DFT results

We ran PBEsol on rescaled r2SCAN geometries on the bound O–vacancy pair, with the vacancy on the Ta site, in trigonal tantalum carbide Ta2C in P-3m1, no. 164 (O with 5 Ta and 1 C neighbors, host C shifted to off-lattice positions) (remark: not checked against measurements) and found that its binding energy of interstitial O to the vacancy (positive if they attract, without zero-point energy) is 1.54 eV and its binding energy of interstitial O to the vacancy (positive if they attract, with zero-point energy from r2SCAN) is 1.54 eV.
We ran DFT (r2SCAN) on the bound O–vacancy pair, with the vacancy on the Ru site, in cubic RuTi intermetallic in Pm-3m, no. 221 (O adjacent to 1 Ru and 4 Ti) (remark: not checked against measurements) and found that its binding energy of interstitial O to the vacancy (positive if they attract, without zero-point energy) is 2.54 eV and its binding energy of interstitial O to the vacancy (positive if they attract, with zero-point energy) is 2.54 eV.